Calculated properties

* amorphous InGaZnO4 quenched at 3 K/ps, O atom (neighbours Zn at 1.98 Å (which has 4 O), In at 2.03 Å (4 O), In at 2.13 Å (6 O); 2.42 Å from the defect) at an O vacancy (charge +2; the missing O was bonded to 1 In, 1 Ga and 2 Zn; nearest metals Zn at 2.1 Å, Zn at 2.3 Å, In at 2.5 Å, Zn at 3.0 Å and Ga at 3.1 Å), convolved with a 1 eV broadening function, energies calibrated on the observed peak of ZnO: LAK with a full core hole on r2SCAN geometries (remark: such values missed their lab check; a learned potential made the glass; includes a lasting rearrangement of the glass) O K-edge onset energy (σ = 0.25 Mb) 530.78 eV, centroid energy of the O K-edge absorption spectrum between 528 and 548 eV 537.98 eV, O K-edge NEXAFS peak position (1st of 2) 533.0 eV, energy position of oxygen K-edge XANES peak 2 of 2 540.4 eV